Within HSE06, the (110) surface of IrRh4Al5 [P4/mmm] (8.4 Å film) is found to have a calculated band gap of 0.0 eV.
Within HSE06, a (100) slab of Rh<sub>3</sub>BSn [I4/mcm] (11.4 Å thick layer) is found to have a calculated band gap of 0.0 eV.
Within HSE12s, a (100) slab of TaIr<sub>5</sub> [Cmmm] (3.9 Å thick layer) is found to have a calculated band gap of 0.0 eV.
The (100) surface of Ag2GeSSe2 [Cmc21] (18.2 Å film) was studied in LDA, where its calculated band gap equals 0.5 eV.